{"formula": "Au3Pd/Re(0001) at 100 °C", "xc": "RPBE adsorption energies and vibrations in a desorption rate by detailed balance", "thermal desorption temperature [K]": 210}
{"formula": "Pt3Ge-covered Ru(0001) subjected to −2% strain at T = 150 °C", "xc": "RPBE adsorption energies and vibrations in a desorption rate by detailed balance", "thermal desorption temperature [K]": 200}